Simulation summary

Q: What does SevenNet-0 (machine-learned potential) give for IrZrP₂ (P4/nmm)?
A: The C11 is 227.6 GPa, the C12 is 146.9 GPa, the C13 is 115.6 GPa, the C33 is 215.2 GPa and the C44 is -3.02 GPa.

Task: estimate the PET-OMat-S+D3(BJ) (machine-learned potential) result for ordered AlSe₀.₇₅S₀.₂₅ (P3m1).
Answer: C11 91.12 GPa, C12 29.63 GPa, C13 9.01 GPa, C33 30.73 GPa and C44 -4.99 GPa

Q: What does LAK give for TiO₂ (titanium(IV) oxide) (Fm3̄m) (fixed HfO₂ cell)?
A: The C11 is 443.9 GPa, the C12 is -16.22 GPa and the C44 is -3.22 GPa.

Q: What does DFT-PBEsol give for C15 HfNi₂ (remark: doubtful)?
A: The C11 is 307.3 GPa, the C12 is 142.5 GPa, the Poisson's ratio νH in the Hill approximation is 0.296 and the polycrystalline longitudinal sound velocity is 5.111 km/s.

Task: estimate the PET-OMat-S (machine-learned potential) result for Ga₂AlNSb₂ (P3m1).
Answer: C11 -18.62 GPa, C12 119.8 GPa, C13 36.62 GPa, C33 104.4 GPa and C44 4.39 GPa

Task: estimate the SevenNet-l3i5+D3(BJ) (machine-learned potential) result for AgBiO2 (P4mm).
Answer: C11 59.80 GPa, C12 94.68 GPa, C13 35.67 GPa, C33 40.68 GPa and C44 14.26 GPa

Q: What does MACE-MPA-0 (machine-learned potential) give for TiSnSe (P3m1)?
A: The C11 is 75.96 GPa, the C12 is 26.98 GPa, the C13 is 7.01 GPa, the C33 is 27.02 GPa and the C44 is -14.02 GPa.

Q: What does DFT-PBEsol give for TiC (titanium(IV) carbide) (P6₃mc) (remark: doubtful: the cell is unstable against strain in DFT)?
A: The C11 is 187.9 GPa, the C12 is 236.7 GPa, the C13 is 81.86 GPa, the C33 is 340.3 GPa and the C44 is 89.52 GPa.

Task: estimate the DFT (LDA) result for In₂O (diindium monoxide) (Pn3̄m) (remark: doubtful).
Answer: C11 82.47 GPa and C12 54.91 GPa

Task: estimate the DFT (LDA) result for CeOS (F4̄3m) (remark: doubtful: the cell is unstable against strain in DFT).
Answer: C11 196.2 GPa, C12 78.82 GPa and C44 -155.8 GPa

Task: estimate the optB88-vdW result for InSbSe₂Te (R3m).
Answer: C11 56.67 GPa, C12 43.14 GPa, C13 19.72 GPa, C33 34.99 GPa and C44 2.68 GPa

Task: estimate the SevenNet-l3i5 (machine-learned potential) result for TiCd₂ (P6₃/mmc).
Answer: C11 94.72 GPa, C12 50.72 GPa, C13 32.67 GPa, C33 67.83 GPa and C44 -0.45 GPa